Calculated properties

We ran LAK on r2SCAN geometries on a Zn atom (bonded to 4 O; 3.51 Å from the defect) at interstitial H (charge -1; as H on metal; nearest metals Zn at 1.6 Å, Zn at 1.7 Å, In at 2.8 Å, Zn at 2.8 Å and Zn at 3.3 Å) in In-Zn-O in the amorphous phase (In:Zn at. ratio 1:2) (remark: such values missed their lab check; a learned potential made the glass; usually not the lowest form at this charge) and found that its quadrupole coupling C_Q of ⁶⁷Zn is 17.7 MHz.
When a Zn atom (bonded to 4 O; 3.55 Å from the defect) at an O vacancy with one H 3.4 Å away (charge -1; as H on metal; the missing O was bonded to 4 Zn; the metals nearest to the vacant site are In at 1.8 Å, Zn at 1.9 Å, Zn at 1.9 Å, Zn at 2.7 Å and Zn at 3.1 Å) in amorphous In-Zn oxide (In:Zn = 1:3) is calculated with HSE06 on r2SCAN geometries (remark: such values missed their lab check; a learned potential made the glass; it may ionize in a larger cell; metals trap two of the electrons, and in HSE06 such forms are almost never as stable as charge +1), the quadrupole coupling C_Q of ⁶⁷Zn is 25.9 MHz.
We ran HSE06 on r2SCAN geometries on a Zn atom (bonded to 4 O; 3.30 Å from the defect) at an O vacancy with one H 2.6 Å away (charge -1; as H on metal; the missing O was bonded to 1 Ga and 2 Zn; the metals nearest to the vacant site are Zn at 1.4 Å, Zn at 1.5 Å, Zn at 1.8 Å, Ga at 2.5 Å and Zn at 2.9 Å) in Ga-Zn-O in the amorphous phase (Ga:Zn at. ratio 1:5) (remark: such values missed their lab check; a learned potential made the glass; it may ionize in a larger cell; metals trap two of the electrons, and in HSE06 such forms are almost never as stable as charge +1) and found that its quadrupole coupling C_Q of ⁶⁷Zn is -25.6 MHz.
When a Zn atom (bonded to 4 O; 3.51 Å from the defect) at an O vacancy holding one H (charge +1; as H on metal; the missing O was bonded to 1 Ga and 3 Zn; nearest metals Ga at 1.8 Å, Zn at 2.0 Å, Zn at 2.3 Å, Zn at 3.1 Å and Ga at 3.4 Å) in amorphous Ga-Zn oxide (Ga:Zn = 1:2) is calculated with HSE06 on r2SCAN geometries (remark: such values missed their lab check; a learned potential made the glass; includes a lasting rearrangement of the glass), the quadrupole coupling C_Q of ⁶⁷Zn is -28.7 MHz.
When a Zn atom (bonded to 4 O at 1.92 to 2.03 Å) (the higher in coupling of 2 such) in amorphous In-Ga-Zn-O (In:Ga:Zn = 5:1:6) (pristine, quenched model 6) is calculated with LAK on r2SCAN geometries (remark: such values missed their lab check; a learned potential made the glass), the quadrupole coupling C_Q of ⁶⁷Zn is 12.7 MHz.
We ran HSE06 on r2SCAN geometries on a Zn atom (bonded to 5 O; 2.79 Å from the defect) at an O vacancy (charge +2; the missing O was bonded to 1 In, 1 Ga and 2 Zn; nearest metals Ga at 2.1 Å, Zn at 2.4 Å, In at 2.6 Å, Zn at 2.8 Å and In at 3.1 Å) in amorphous In-Ga-Zn-O (In:Ga:Zn = 2:1:2) (remark: such values missed their lab check; a learned potential made the glass; includes a lasting rearrangement of the glass) and found that its quadrupole coupling C_Q of ⁶⁷Zn is 26.1 MHz.
We ran DFT (r2SCAN) on a Zn atom (bonded to 4 O; 3.67 Å from the defect) at interstitial H (charge -1; as H on metal; nearest metals Zn at 1.7 Å, Zn at 1.7 Å, Zn at 3.2 Å, Ga at 3.3 Å and Ga at 3.3 Å) in amorphous Ga-Zn oxide (Ga:Zn = 1:1) (remark: such values missed their lab check; a learned potential made the glass; usually not the lowest form at this charge; the sign means little, as η is near 1) and found that its quadrupole coupling C_Q of ⁶⁷Zn is 18.3 MHz and its field-gradient asymmetry η is 0.97.
When a Zn atom (bonded to 4 O; 3.27 Å from the defect) at interstitial H (charge -1; as a hydroxyl; nearest metals Zn at 2.5 Å, Zn at 2.5 Å, In at 2.7 Å, Zn at 2.7 Å and Zn at 2.8 Å) in amorphous In-Ga-Zn-O (In:Ga:Zn = 1:1:4) is calculated with LAK on r2SCAN geometries (remark: such values missed their lab check; a learned potential made the glass; metals trap two of the electrons, and in HSE06 such forms are almost never as stable as charge +1; includes a lasting rearrangement of the glass), the quadrupole coupling C_Q of ⁶⁷Zn is 11.4 MHz.
We ran LAK on r2SCAN geometries on a Zn atom (bonded to 4 O at 1.94 to 2.14 Å) (the higher in coupling of 2 such) in amorphous In-Ga-Zn-O (In:Ga:Zn = 1:1:2) (pristine, quenched model 7) (remark: such values missed their lab check; a learned potential made the glass) and found that its quadrupole coupling C_Q of ⁶⁷Zn is 25.4 MHz.
When a Zn atom (bonded to 4 O; to 5 O without the defect; 3.30 Å from the defect) at an O vacancy (charge 0; the missing O was bonded to 1 In and 2 Zn; nearest metals Zn at 1.2 Å, In at 1.8 Å, Zn at 2.5 Å, Zn at 3.3 Å and Zn at 3.3 Å) in amorphous In-Ga-Zn-O (In:Ga:Zn = 2:1:3) is calculated with HSE06 on r2SCAN geometries (remark: such values missed their lab check; a learned potential made the glass), the quadrupole coupling C_Q of ⁶⁷Zn is 14.9 MHz.
We ran HSE06 on r2SCAN geometries on a Zn atom (bonded to 4 O; to 5 O without the defect; 3.60 Å from the defect) at an O vacancy (charge 0; the missing O was bonded to 2 In and 2 Zn; nearest metals In at 1.9 Å, In at 1.9 Å, Zn at 2.2 Å, Zn at 2.3 Å and Ga at 3.4 Å) in amorphous InGaZnO4 (cooled at 3 K/ps) (remark: such values missed their lab check; a learned potential made the glass) and found that its quadrupole coupling C_Q of ⁶⁷Zn is 29.0 MHz.
We ran HSE06 on r2SCAN geometries on a Zn atom (bonded to 4 O; 3.24 Å from the defect) at an O vacancy holding one H (charge +1; as H on metal; the missing O was bonded to 2 In and 2 Zn; nearest metals Zn at 2.0 Å, Zn at 2.0 Å, In at 2.2 Å, In at 2.9 Å and Zn at 3.2 Å) in In-Zn-O in the amorphous phase (In:Zn at. ratio 1:5) (remark: such values missed their lab check; a learned potential made the glass) and found that its quadrupole coupling C_Q of ⁶⁷Zn is 19.0 MHz.
We ran DFT (r2SCAN) on a Zn atom (bonded to 4 O; 2.70 Å from the defect) at an O vacancy with one H 2.2 Å away (charge -1; as H on metal; the missing O was bonded to 2 In and 1 Zn; the metals nearest to the vacant site are Zn at 1.7 Å, In at 1.7 Å, In at 1.9 Å, Zn at 3.1 Å and Zn at 3.5 Å) in In-Zn-O in the amorphous phase (In:Zn at. ratio 1:1) (remark: such values missed their lab check; a learned potential made the glass; it may ionize in a larger cell; metals trap two of the electrons, and in HSE06 such forms are almost never as stable as charge +1) and found that its quadrupole coupling C_Q of ⁶⁷Zn is -16.7 MHz and its field-gradient asymmetry η is 0.83.
We ran LAK on r2SCAN geometries on a Zn atom (bonded to 5 O; 2.90 Å from the defect) at interstitial H (charge -1; as H on metal; nearest metals Zn at 1.8 Å, In at 1.9 Å, Zn at 2.3 Å, Zn at 2.9 Å and In at 3.5 Å) in In-Zn-O in the amorphous phase (In:Zn at. ratio 2:1) (remark: such values missed their lab check; a learned potential made the glass; usually not the lowest form at this charge) and found that its quadrupole coupling C_Q of ⁶⁷Zn is -22.6 MHz.
When a Zn atom (bonded to 4 O at 1.97 to 2.02 Å) in amorphous In-Ga-Zn oxide (In:Ga:Zn = 4:1:1) (defect-free, quenched sample 5) is calculated with LAK on r2SCAN geometries (remark: such values missed their lab check; a learned potential made the glass), the quadrupole coupling C_Q of ⁶⁷Zn is 9.0 MHz.
We ran HSE06 on r2SCAN geometries on a Zn atom (bonded to 4 O; 2.34 Å from the defect) at an O vacancy holding one H (charge -1; as H on metal; the missing O was bonded to 1 In, 1 Ga and 2 Zn; nearest metals Zn at 1.9 Å, Zn at 2.0 Å, Ga at 2.0 Å, In at 2.2 Å and Zn at 2.8 Å) in amorphous In-Ga-Zn oxide (In:Ga:Zn = 1:3:6) (remark: such values missed their lab check; a learned potential made the glass; it may ionize in a larger cell; metals trap two of the electrons, and in HSE06 such forms are almost never as stable as charge +1) and found that its quadrupole coupling C_Q of ⁶⁷Zn is 31.5 MHz.
We ran r2SCAN with semicore states on a Zn atom (bonded to 5 O at 2.02 to 2.17 Å) in amorphous In-Ga-Zn-O (In:Ga:Zn = 2:3:1) (pristine, quenched model 5) (remark: such values missed their lab check; a learned potential made the glass) and found that its quadrupole coupling C_Q of ⁶⁷Zn is -10.5 MHz.
When a Zn atom (bonded to 4 O; 3.29 Å from the defect) at an O vacancy with one H 2.3 Å away (charge -1; as H on metal; the missing O was bonded to 1 In and 2 Ga; the metals nearest to the vacant site are Ga at 1.7 Å, In at 1.7 Å, Ga at 2.2 Å, Zn at 3.2 Å and In at 3.2 Å) in amorphous In-Ga-Zn-O (In:Ga:Zn = 2:1:1) is calculated with HSE06 on r2SCAN geometries (remark: such values missed their lab check; a learned potential made the glass; it may ionize in a larger cell; metals trap two of the electrons, and in HSE06 such forms are almost never as stable as charge +1), the quadrupole coupling C_Q of ⁶⁷Zn is -24.0 MHz.
When a Zn atom (bonded to 4 O at 1.90 to 2.19 Å) in amorphous In-Zn oxide (In:Zn = 5:1) (defect-free, quenched sample 7) is calculated with r2SCAN with semicore states (remark: such values missed their lab check; a learned potential made the glass), the quadrupole coupling C_Q of ⁶⁷Zn is 29.6 MHz.
We ran DFT (r2SCAN) on a Zn atom (with a share of the trapped electrons; neighbours O at 2.00, 2.04 and 2.13 Å; nearest metal Ga at 2.60 Å; 1.6 Å from the defect) at an O vacancy (charge 0; the missing O was bonded to 1 Ga and 2 Zn; nearest metals Ga at 1.5 Å, Zn at 1.6 Å, Zn at 2.5 Å, Ga at 3.2 Å and Ga at 3.5 Å) in Ga-Zn-O in the amorphous phase (Ga:Zn at. ratio 5:1) (remark: such values missed their lab check; a learned potential made the glass) and found that its quadrupole coupling C_Q of ⁶⁷Zn is -12.8 MHz and its field-gradient asymmetry η is 0.82.
When a Zn atom (bonded to 4 O at 1.90 to 2.00 Å) in amorphous In-Ga-Zn-O (In:Ga:Zn = 1:4:1) (pristine, quenched model 5) is calculated with LAK on r2SCAN geometries (remark: such values missed their lab check; a learned potential made the glass), the quadrupole coupling C_Q of ⁶⁷Zn is -13.5 MHz.
When a Zn atom (bonded to 4 O; 3.72 Å from the defect) at interstitial H (charge -1; as a hydroxyl; nearest metals Ga at 2.4 Å, Ga at 2.4 Å, Ga at 2.6 Å, Ga at 2.9 Å and Ga at 3.0 Å) in amorphous Ga-Zn oxide (Ga:Zn = 2:1) is calculated with LAK on r2SCAN geometries (remark: such values missed their lab check; a learned potential made the glass; metals trap two of the electrons; includes a lasting rearrangement of the glass), the quadrupole coupling C_Q of ⁶⁷Zn is 34.3 MHz.
When a Zn atom (bonded to 4 O; 3.73 Å from the defect) at an O vacancy with one H 3.9 Å away (charge -1; as H on metal; the missing O was bonded to 2 In and 1 Zn; the metals nearest to the vacant site are Ga at 1.1 Å, Zn at 1.8 Å, Zn at 2.0 Å, In at 3.3 Å and Zn at 3.4 Å) in amorphous In-Ga-Zn-O (In:Ga:Zn = 3:1:1) is calculated with LAK on r2SCAN geometries (remark: such values missed their lab check; a learned potential made the glass; it may ionize in a larger cell; metals trap two of the electrons, and in HSE06 such forms are almost never as stable as charge +1), the quadrupole coupling C_Q of ⁶⁷Zn is -17.6 MHz.